DFT results

| compound | space group | system | functional | remark | total magnetic moment per atom [μ_B/atom] |
|---|---|---|---|---|---|
| Au5V3 | Amm2, orthorhombic | in the unit cell of V3Ir5 | DFT-PBEsol | doubtful | 0.2 |
| V4HfSe10 | P-3m1, trigonal | - | DFT-PBEsol | - | 0.3 |
| Co2RhIr2 | Cmcm, orthorhombic | - | PBEsol+SOC | - | 0.4 |
| Mn5S4Se | Cm, monoclinic | in the unit cell of Cd5S4Se | WC | - | 2.5 |
| AlPtRhMn | F-43m, cubic | - | MS0 | - | 1.2 |
| Fe3GaSi2 | P6/mmm | -1.6% biaxial strain in the (0001) plane | DFT-r2SCAN | - | 0.0 |
| NiBa3O4 | R-3c, rhombohedral | - | DFT-HSE06 | - | 0.2 |
| MnAlH6 | R-3 | - | DFT-HSE06 | doubtful: it relaxed to a cell whose proportions differ from the given one's by over 8% | 0.5 |